First-principles data

| crystal | case | theory | remark | segregation energy from a substitutional site in bulk Ru (negative if bound) [eV] |
|---|---|---|---|---|
| hcp-Ru STGB (112̄1)[11̄00] with Si solute | substitutional at a Ru site 1.9 Å from the GB plane, one solute per 0.84 nm² | DFT (r2SCAN) | this method missed its lab check | -0.43 |